Computed values

When TaFePd6 (space group P4/mmm) is calculated with r2SCAN, the states at the Fermi level is 0.35 per eV per atom.
We ran r2SCAN on Hf3Ni2PdAl3 intermetallic (space group P-62m) and found that its states at the Fermi level is 0.36 per eV per atom.
When MgTi4Te8 (magnesium titanium telluride) (space group R-3m) is calculated with r2SCAN+rVV10, the states at the Fermi level is 0.51 per eV per atom.
We ran r2SCAN on Tm2Pt intermetallic (space group Pnma) and found that its states at the Fermi level is 0.81 per eV per atom.
When Y2AgZn2 intermetallic (space group C2/m) is calculated with r2SCAN, the states at the Fermi level is 0.60 per eV per atom.
When Ce2VWN6 (space group P21/c) is calculated with r2SCAN, the states at the Fermi level is 0.34 per eV per atom.
When ZrMn6GaSn5 intermetallic (space group P-6m2) is calculated with r2SCAN, the states at the Fermi level is 0.57 per eV per atom.
When BaTa3Se6 (barium tantalum selenide) (space group P63/mcm) is calculated with r2SCAN+rVV10, the states at the Fermi level is 0.40 per eV per atom.
We ran r2SCAN on Y2PtIn intermetallic (space group P4/mmm) and found that its states at the Fermi level is 0.52 per eV per atom.
When FeIr2 intermetallic (space group P-3m1) is calculated with r2SCAN, the states at the Fermi level is 1.10 per eV per atom.
We ran r2SCAN on V2Rh3Zn intermetallic (space group P4/mmm) and found that its states at the Fermi level is 0.62 per eV per atom.
When Pd8CuAl2 intermetallic (space group C2/m) is calculated with r2SCAN, the states at the Fermi level is 0.39 per eV per atom.